Calculated properties

B3LYP-D4/C-PCM predicts that aqueous Hf–N bond cleavage by H₂O₂ (O–O bond intact) in the Hf(OH)₃-NHHf(OH)₃ cluster model of an oxidized hafnium nitride surface (3 additional explicit H₂O, etchant at 1 mol L⁻¹, path starting with binding of the new group at the metal center) (remark: this method missed its lab check; the metal has fewer neighbors than in many solids, so may react far more easily than its film; the metal may hold too few waters; ωB97M-V's barriers on metals are below measured ones; forms with a further bridge, which can be much lower, were left out) has a Gibbs free energy increase at 25 °C between the two points that define the ωB97M-V barrier of 52.8 kJ mol⁻¹.

B3LYP-D4/C-PCM gives the cleavage of the Ge–Te bond by HCl in water for the GeH₂(OH)-TeGeH₃ cluster model of GeTe (3 additional explicit water molecules, 1 M preassociated etchant, direct pathway without adduct formation) (remark: this method missed its lab check) a Gibbs free energy increase at 25 °C between the two points that define the ωB97M-V barrier of 65.1 kJ mol⁻¹.

B3LYP-D4/C-PCM gives the aqueous oxidation of the Si-Ge bond of Si(GeH3)(OH)2-GeH3 (a cluster model of SiGe) by peracetic acid with HF (3 more explicit waters, c(etchant) = 1 mol/L, etchant preassembled, oxidation in multiple steps) (remark: this method missed its lab check; ωB97M-V's barriers for Ge and SiGe are far above those from measured etch rates) a Gibbs free energy increase at 25 °C between the two points that define the ωB97M-V barrier of 67.8 kJ mol⁻¹.

B3LYP-D4/C-PCM gives Ge-O bond breaking by acid hydrolysis (H₃O⁺, aqueous) in the GeCl(OH)₂-OGeH₃ cluster model of GeO₂ (3 additional explicit water molecules, 1 M etchant, associative mechanism) (remark: this method missed its lab check) a Gibbs free energy increase at 25 °C between the two points that define the ωB97M-V barrier of 50.3 kJ mol⁻¹.

B3LYP-D4/C-PCM gives the aqueous cleavage of the Si-N bond of Si(OSiH3)2(NH2)-NHSiH3 (a cluster model of silicon oxynitride) by F⁻ (3 further explicit waters, etchant at 1 mol/L, associative path) (remark: this method missed its lab check; ωB97M-V's Si-N barriers are far below those from measured etch rates) a Gibbs free energy increase at 25 °C between the two points that define the ωB97M-V barrier of 105.7 kJ mol⁻¹.

B3LYP-D4/C-PCM gives the aqueous cleavage of the In-O bond of In(OH)2(H2O)-OSn(OH)3 (a cluster model of an oxide of In, Ga, Zn or Sn, such as IGZO or ITO) by H2O2 (keeping its O-O bond) (3 further explicit waters, etchant at 1 mol/L, a path on which the metal first binds the new group) (remark: this method missed its lab check; the metal has fewer neighbors than in many solids, so may react far more easily than its film; the metal may hold too few waters; ωB97M-V's barriers on metals are below measured ones; forms with a further bridge, which can be much lower, were left out) a Gibbs free energy increase at 25 °C between the two points that define the ωB97M-V barrier of 35.5 kJ mol⁻¹.

B3LYP-D4/C-PCM gives the aqueous cleavage of the B-O bond of B(OH)F-OSi(OH)3 (a cluster model of borosilicate glass) by water (helped by H3PO4) (3 further explicit waters, etchant at 1 mol/L, associative path) (remark: this method missed its lab check) a Gibbs free energy increase at 25 °C between the two points that define the ωB97M-V barrier of 56.0 kJ mol⁻¹.

B3LYP-D4/C-PCM gives Si–N bond cleavage in the silicon nitride cluster model Si(NH₂)₃-N(SiH₃)₂ by F⁻ with NH₄⁺ in aqueous solution (3 more waters included explicitly, 1 mol dm⁻³ etchant with its components already associated, proceeds associatively) (remark: this method missed its lab check; probably overstates the barrier, as another protonated group would leave first; ωB97M-V's Si-N barriers are far below those from measured etch rates) a Gibbs free energy increase at 25 °C between the two points that define the ωB97M-V barrier of 63.8 kJ mol⁻¹.

B3LYP-D4/C-PCM predicts that the aqueous cleavage of the Si-O bond of Si(CH3)-O at a corner of the cage Si4O6, whose other corners bear H (a cluster model of a low-k organosilicate) by H3PO4 (3 further explicit waters, etchant at 1 mol/L, associative path) (remark: this method missed its lab check) has a Gibbs free energy increase at 25 °C between the two points that define the ωB97M-V barrier of 60.8 kJ mol⁻¹.

B3LYP-D4/C-PCM predicts that Si-Si bond breaking by HF in the presence of H₃O⁺ in water for silicon modeled as a Si(SiH₃)(OH)₂-SiH₃ cluster (3 more waters included explicitly, 1 mol dm⁻³ etchant with its components already associated, proceeds associatively) (remark: this method missed its lab check) has a Gibbs free energy increase at 25 °C between the two points that define the ωB97M-V barrier of 102.4 kJ mol⁻¹.

B3LYP-D4/C-PCM predicts that the aqueous cleavage of the Si-N bond of Si(NH2)3-NHBH2 (a cluster model of SiBN) by F⁻ (3 further explicit waters, etchant at 1 mol/L, associative path) (remark: this method missed its lab check; ωB97M-V's Si-N barriers are far below those from measured etch rates) has a Gibbs free energy increase at 25 °C between the two points that define the ωB97M-V barrier of 129.4 kJ mol⁻¹.

B3LYP-D4/C-PCM gives aq. HO₂⁻ oxidation of GeH(SiH₃)₂-SiH₃ (Ge-Si bond, cluster model for SiGe) (3 additional explicit water molecules, 1 M etchant, stepwise oxidation) (remark: this method missed its lab check; ωB97M-V's barriers for Ge and SiGe are far above those from measured etch rates) a Gibbs free energy increase at 25 °C between the two points that define the ωB97M-V barrier of 49.3 kJ mol⁻¹.